r2SCAN+rVV10 gives Bi12 Ir4 Sr1 (Im-3) a D_calc of 11.96 g/cc, a decomposition energy (negative if stable) of 6 meV per atom, a cohesive energy (E_coh) of 3.83 eV/atom and a DOS at the Fermi level of 0.31 per eV per atom.

r²SCAN predicts that Ge16 Hf15 Mg1 (Cm) has a D_calc of 11.00 g/cc, a decomposition energy (negative if stable) of 33 meV per atom, a cohesive energy (E_coh) of 5.61 eV/atom and a DOS at the Fermi level of 0.28 per eV per atom.

r²SCAN gives Ba3Ho4O9 (R32) a D_calc of 7.53 g/cc and a decomposition energy (negative if stable) of 15 meV per atom.

r²SCAN predicts that In1 Ir1 Li2 (F-43m) has a D_calc of 8.68 g/cc, a decomposition energy (negative if stable) of 35 meV per atom, a cohesive energy (E_coh) of 3.49 eV/atom and a DOS at the Fermi level of 0.29 per eV per atom.

r²SCAN gives Ag2 Mn1 Sn1 Te4 (I-42m) a D_calc of 5.66 g/cc, a decomposition energy (negative if stable) of 7 meV per atom and a cohesive energy (E_coh) of 2.93 eV/atom.

r2SCAN+rVV10 gives Ag1 In2 Li1 S4 (I-4) a D_calc of 4.20 g/cc, a decomposition energy (negative if stable) of 0 meV per atom and a cohesive energy (E_coh) of 3.64 eV/atom.

In experiments on Al2Se3 (Cc), the density is 3.91 g/cm³ (monoclinic). In experiments on Al2Se3 (phase not stated), the cohesive energy is 3.93 eV per atom (heats of formation). r²SCAN predicts that Al2Se3 (Cc) has a D_calc of 3.81 g/cc, a decomposition energy (negative if stable) of -44 meV per atom and a cohesive energy (E_coh) of 3.96 eV/atom.

r²SCAN predicts that Br2 Er2 O5 Ra3 (I4/mmm) has a D_calc of 7.97 g/cc and a decomposition energy (negative if stable) of -11 meV per atom.